DFT results

1. otherwise clean Si(001)-2×1, reaction AsH* → As* + H* (decomposition of an adsorbed fragment; the group's H moves to a surface Si atom that is two bonds from its site) bridging the two atoms of one dimer (Si and Si), 2.36 nm² cell: transition-state theory on RPBE//r2SCAN+rVV10 (remark: r2SCAN+rVV10 missed its lab check on barriers; a spin crossing wasn't calculated; the path was followed in a higher electronic state) log10(k/s⁻¹) at 400 °C 7.6, log10(k/s⁻¹) at 600 °C 8.8, log10(k/s⁻¹) at 800 °C 9.6, log10(k/s⁻¹) at 1000 °C 10.1
2. adsorbate-free Ir(111), reaction TiCl3* → TiCl2* + Cl* (further dissociation; following TiCl4 → TiCl3* + Cl*; the grafted Ti is bonded to three Ir of the surface), A = 1.02 nm² per surface cell: transition-state theory on RPBE//r2SCAN+rVV10 (remark: not checked against measurements) log10(k/s⁻¹) at 100 °C 6.4, log10(k/s⁻¹) at 200 °C 7.7, log10(k/s⁻¹) at 300 °C 8.5, log10(k/s⁻¹) at 400 °C 9.1
3. adsorbate-free Rh(111), reaction TiCl4 → TiCl3* + Cl* (dissociative adsorption), A = 0.99 nm² per surface cell: transition-state theory on rev-vdW-DF2//r2SCAN+rVV10 (remark: r2SCAN+rVV10 missed its lab check on barriers; its electronic state is in doubt; r2SCAN+rVV10's magnetism here may be an artefact) log10 k_ads→TS (k in s⁻¹) at 100 °C 10.7, log10 k_ads→TS (k in s⁻¹) at 200 °C 11.1, log10 k_ads→TS (k in s⁻¹) at 300 °C 11.3, log10 k_ads→TS (k in s⁻¹) at 400 °C 11.5
4. otherwise clean Si(001)-2×1, with one Ga atom in the nearest like top site that isn't bonded to the site, reaction H* + H* → H2(g) (recombinative desorption) at neighbouring atoms of two dimers in one row (Si-H and Si-H), 2.36 nm² cell: transition-state theory on r2SCAN+rVV10 (remark: this method missed its lab check on barriers; a bare dimer is flat rather than buckled in some state) log10(k/s⁻¹) at 400 °C -2.3, log10(k/s⁻¹) at 600 °C 1.5, log10(k/s⁻¹) at 800 °C 3.9, log10(k/s⁻¹) at 1000 °C 5.5
5. clean α-quartz SiO2(0001) with its dangling bonds closed by Si-O-Si linkages, reaction BCl3 → BCl2* + Cl* (dissociative adsorption), in-plane supercell area of 1.44 nm²: transition-state theory on r2SCAN+rVV10 (remark: this method missed its lab check on barriers; may be largely strain) log10 surface reaction rate constant (s⁻¹, from the adsorbed state, 300 °C) -19.4, log10 surface reaction rate constant (s⁻¹, from the adsorbed state, 400 °C) -14.8
6. NH2/NH-terminated β-Si3N4(0001) (6.0 NH2 nm⁻², 6.0 NH nm⁻²), reaction N-H* + SiH4 → N-SiH3* + H2 (first ligand exchange), A = 1.50 nm² per surface cell: transition-state theory on ωB97M-V//r2SCAN+rVV10 (remark: r2SCAN+rVV10 missed its lab check on barriers) log10 k_ads→TS (k in s⁻¹) at 300 °C -1.7, log10 k_ads→TS (k in s⁻¹) at 400 °C 0.2
7. H-covered Si(001)-(2×1) with rebonded SB step edges, apart from the reacting sites, reaction SiH4(g) → SiH3* + H* (dissociative adsorption; SiH3 goes to the Ge atom and H to the Si atom) at two neighbouring rebonded atoms at a step's foot (bare Si and bare Ge), A = 4.73 nm² per surface cell: transition-state theory on HSE06-D3(BJ)//r2SCAN+rVV10 (remark: r2SCAN+rVV10 missed its lab check on barriers) log10 k_ads→TS (k in s⁻¹) at 1000 °C 11.6
8. clean germanium (001) surface with a 2×1 reconstruction, reaction GaCl3(g) → GaCl2* + Cl* (dissociative adsorption; the two halves go to opposite ends of two neighbouring dimers) at whichever two nearby dimer atoms give the lowest path (bare Ge and bare Ge), A = 2.56 nm² per surface cell: transition-state theory on RPBE//r2SCAN+rVV10 (remark: r2SCAN+rVV10 missed its lab check on barriers; a higher saddle may lie on the way; a lower path may exist) log10 k_ads→TS (k in s⁻¹) at 300 °C 7.9, log10 k_ads→TS (k in s⁻¹) at 400 °C 8.6, log10 k_ads→TS (k in s⁻¹) at 500 °C 9.1
9. H-precovered GaN(0001), reaction site excepted, reaction OH* + H* → H2O(g) (recombinative desorption) at two neighbouring top atoms (Ga-OH and Ga-H), three-quarters of the surface atoms H-terminated, A = 1.05 nm² per cell: transition-state theory on HSE06-D3(BJ)//r2SCAN+rVV10 (remark: r2SCAN+rVV10 missed its lab check on barriers; the products lie above the transition state) log10(k/s⁻¹) at 700 °C 4.0, log10(k/s⁻¹) at 900 °C 5.5, log10(k/s⁻¹) at 1100 °C 6.6
10. hydrogen-terminated Si(001)-2×1 surface with one carbon atom just beneath the reaction site, reaction Si2H6(g) + H* → SiH3* + SiH4(g) (exchange with a surface group; the molecule's Si atom gives one of its own H atoms to the leaving group, and takes the surface's) at a surface Si atom, A = 2.36 nm² per surface cell: transition-state theory on HSE06-D3(BJ)//r2SCAN+rVV10 (remark: not checked against measurements) log10 k_ads→TS (k in s⁻¹) at 800 °C 3.6, log10 k_ads→TS (k in s⁻¹) at 1000 °C 5.0
11. AlN(10-10) with NH2 on every surface Al and H on every surface N, one per atom, reaction N-H* + N-Hf(NH2)3* → (N)2Hf(NH2)2* + NH3 (condensation; following N-H* + HfCl4 → N-HfCl3* + HCl and then N-HfCl3* + NH3 → N-HfCl2(NH2)* + HCl and then N-HfCl2(NH2)* + NH3 → N-HfCl(NH2)2* + HCl and then N-HfCl(NH2)2* + NH3 → N-Hf(NH2)3* + HCl; the grafted Hf is bonded to one NH and one NH2 of the surface), A = 0.93 nm² per surface cell: transition-state theory on RPBE//r2SCAN+rVV10 (remark: not checked against measurements; the products lie above the transition state) log10(k/s⁻¹) at 100 °C 5.1, log10(k/s⁻¹) at 200 °C 6.6, log10(k/s⁻¹) at 300 °C 7.5, log10(k/s⁻¹) at 400 °C 8.2
12. hydroxylated bixbyite In2O3(111), with 3.4 bridging OH per nm², reaction O-GaMe2* + H2O → O-GaMe(OH)* + CH4 (co-reactant's ligand exchange; following O-H* + GaMe3 → O-GaMe2* + CH4; the grafted Ga is bonded to one O and one OH of the surface), 1.78 nm² cell: transition-state theory on HSE06-D3(BJ)//r2SCAN+rVV10 (remark: r2SCAN+rVV10 missed its lab check on barriers; the barrier may be largely the molecule's release from another site) log10 k_ads→TS (k in s⁻¹) at 400 °C 3.6
13. Ag(111) with 0.9×10¹⁴ Cl/cm² on its terrace, etch step *Ag + *Cl → AgCl(g) (the Ag is an adatom, and takes Cl from the terrace), surface area of 1.15 nm² per cell: transition-state theory on RPBE//r2SCAN+rVV10 (remark: not checked against measurements; the products lie above the transition state; the saddle may be that of another motion) log10(k/s⁻¹) for barrier crossing at 25 °C 11.5, log10(k/s⁻¹) for barrier crossing at 250 °C 11.8, log10(k/s⁻¹) for barrier crossing at 600 °C 12.0
14. hydroxylated m-HfO2(001), OH_br density = 7.6 nm⁻² (br = bridging), reaction O-H* + Si2Cl6 → O-Si(SiCl3)Cl2* + HCl (first ligand exchange; SiCl3 = trichlorosilyl), A = 1.06 nm² per surface cell: transition-state theory on HSE06-D3(BJ)//r2SCAN+rVV10 (remark: r2SCAN+rVV10 missed its lab check on barriers; a higher saddle may lie on the way; a lower path may exist) log10 k_ads→TS (k in s⁻¹) at 100 °C -13.0, log10 k_ads→TS (k in s⁻¹) at 200 °C -7.4, log10 k_ads→TS (k in s⁻¹) at 300 °C -3.8, log10 k_ads→TS (k in s⁻¹) at 400 °C -1.3
15. bare Cu(111), reaction SiMe3* → SiMe2* + Me* (further dissociation; following SiMe3(NMe2) → SiMe3* + NMe2*; the grafted Si is bonded to three Cu of the surface), 0.88 nm² cell: transition-state theory on r2SCAN+rVV10 (remark: not checked against measurements) log10(k/s⁻¹) at 100 °C -1.3, log10(k/s⁻¹) at 200 °C 1.7, log10(k/s⁻¹) at 300 °C 3.7, log10(k/s⁻¹) at 400 °C 5.1